Calculated properties

| crystal | space group | theory | bulk modulus [GPa] |
|---|---|---|---|
| HgCd2Te3 | P3m1 | PET-OMat-S (machine-learned potential) | 34 |